Calculated properties

r2SCAN+rVV10 gives the band of the O-H stretch of hydrogen-bonded OH bonded to Si (the lower in wavenumber of 2 such; one mode per cell) at the reacting site after the step Mg-O-H* + Hf(NMe2)4 → Mg-O-Hf(NMe2)3* + HNMe2 (earlier: MgCp2 binds at O-H and loses Cp as CpH, then H2O replaces the grafted group's Cp with OH, releasing CpH) on SiO2(101) (α-cristobalite, 4.9 single silanols/nm²) (1.6 nm² cell) (remark: the product may have lower forms) an average bond length for the stretching mode of 1.014 angstrom, a Cartesian interatomic force constant along the bond of 28.1 eV/Å² and a hydrogen-bonded H···O separation of 1.54 angstrom.
r2SCAN+rVV10 gives the band of the symmetric C-H stretch of CH2 bonded to C and N (mixed with the C-H stretch of CH3 bonded to N; one mode per cell) at the reacting site after the step N-Hf(NH2)(NEtMe)2* + NH3 → N-Hf(NH2)2(NEtMe)* + HNEtMe (earlier: Hf(NEtMe)4 binds at N-H and loses NEtMe as HNEtMe, then NH3 replaces the grafted group's NEtMe with NH2, releasing HNEtMe) on β-Si3N4(0001) with NH2 and NH coverages of 6.0 and 6.0 nm⁻² (1.5 nm² cell) (remark: the product may have lower forms) an average bond length for the stretching mode of 1.106 angstrom, a Cartesian interatomic force constant along the bond of 25.9 eV/Å² and a fraction of the band's vibrational character from the assigned motion of 75 %.